Computed values

1. Ge2 Li4 Se6 Te1 Zn1 [Cc, monoclinic]: r²SCAN+rVV10 magnetization M 0.00 μB per atom
2. As2 Cs1 Ru4 Ti2 [I4/mmm, tetragonal]: DFT-r2SCAN magnetization M 0.00 μB per atom
3. Mo1 Ta3 [Fm-3m, cubic]: DFT-r2SCAN magnetization M 0.00 μB per atom
4. ordered Sn0.1Si0.9 [P21, monoclinic]: r²SCAN+rVV10 magnetization M 0.00 μB per atom
5. Nb3SbTe3Se2 [Cm]: rev-vdW-DF2 magnetization M 0.00 μB per atom
6. Y3S4 [I4/mmm]: DFT-r2SCAN magnetization M 0.00 μB per atom
7. Ag3AuTe2 [I4132]: r²SCAN+rVV10 magnetization M 0.00 μB per atom
8. Cu1 Fe7 O16 Si4 [Pc, monoclinic]: r²SCAN+U magnetization M 0.00 μB per atom